Simulation summary

Task: estimate the PET-MAD-S 1.6 (machine-learned potential) result for TiWN [No. 109] (remark: without LO-TO splitting).
Answer: top zone-centre optical mode 626 cm^-1

Q: What does PET-MAD-S 1.6 (machine-learned potential) give for ZrTi2Ru3 [P4/mmm] (remark: without LO-TO splitting)?
A: The top zone-centre optical mode is 316 cm^-1.

Task: estimate the rigid-ion Morse (force field) result for BaAl2Ti2O8 [P-3] (remark: without LO-TO splitting).
Answer: top zone-centre optical mode 913 cm^-1

Q: What does PBEsol give for Sc4Pt2CuZn [R-3m] (remark: without LO-TO splitting)?
A: The top zone-centre optical mode is 247 cm^-1.